Calculations on B₄SbAs₃ (P4̄3m) with RPA@r2SCAN yield a formation energy referenced to the F4̄3m phases of BAs and BSb of 48.29 meV per atom.